Simulation summary

| crystal | space group | system | functional | result |
|---|---|---|---|---|
| nickel rhodium phosphide NiRhP | P4/nmm | - | r2SCAN meta-GGA | average phonon frequency of the Ni atoms 224 1/cm; average phonon frequency of the Rh atoms 152 1/cm; average phonon frequency of the P atoms 322 1/cm |
| CsNp(PO4)2 | P-3 | at 300 K | r2SCAN meta-GGA | median group speed of heat-carrying modes in the direction of best heat conduction 1.4 km s⁻¹; κ-weighted median phonon lifetime for transport along the most conductive direction 4.7 ps |
| strontium calcium arsenide SrCa2As2 | P-3m1 | holes | r2SCAN + spin-orbit coupling | Seebeck coefficient (1e+18 cm⁻³ doping, 600 K) 644 μV K⁻¹; Seebeck coefficient (1e+19 cm⁻³ doping, 600 K) 446 μV K⁻¹; Seebeck coefficient (1e+20 cm⁻³ doping, 600 K) 257 μV K⁻¹; Seebeck coefficient (1e+21 cm⁻³ doping, 600 K) 120 μV K⁻¹ |
| C2O6Ti | P2_1/c | holes | HSE06 + spin-orbit coupling | Seebeck coefficient (1e+18 cm⁻³ doping, 600 K) 778 μV K⁻¹; Seebeck coefficient (1e+19 cm⁻³ doping, 600 K) 580 μV K⁻¹; Seebeck coefficient (1e+20 cm⁻³ doping, 600 K) 384 μV K⁻¹; Seebeck coefficient (1e+21 cm⁻³ doping, 600 K) 203 μV K⁻¹ |